Computed values

crystal & space group & theory & highest magnetic moment on any atom [μ_B] & J$_s$ [T] & modulus of the electron spin polarization P(E$_F$) [%] & FM stabilisation energy against the most favourable competing order [meV per magnetic atom] \\
\hline
Fe$_3$Co$_5$ & P4/mmm & r²SCAN & 3.06 & 2.32 & 54 & 136 \\